Computed values

When the initial uptake of HfCl4 after the inhibitor bis(dimethylamino)dimethylsilane (100 Pa; a layer with a one-molecule gap in each cell wherever it stays) on clean Pt(111) compared with amorphous SiO$_2$ with an OH density of 4.1 nm⁻² (precursor pressure of 10 Pa) is calculated with transition-state theory on r2SCAN+rVV10 (no better than guessing on published processes) (remark: this method missed its lab check on sticking probabilities; first steps on ideal surfaces, not a film's selectivity; one patch of a glass that a learned potential made; the slab has a lower form; this approach missed its lab check on selectivity; uptake on Pt(111) may be too high; uptake on SiO2 may be too high), the base-10 logarithm of the uptake rate on Pt(111) relative to SiO$_2$ at 150 °C is 0.1, the base-10 logarithm of the uptake rate on Pt(111) relative to SiO$_2$ at 250 °C is 0.5 and the base-10 logarithm of the uptake rate on Pt(111) relative to SiO$_2$ at 350 °C is 1.1.